Within rev-vdW-DF2, BaIn2O4 (I4/mmm) is found to have a bulk modulus of 107 GPa.
Within DFT (PBEsol), Al1 Hf1 In1 Mg1 O6 (R3) is found to have a bulk modulus of 181 GPa.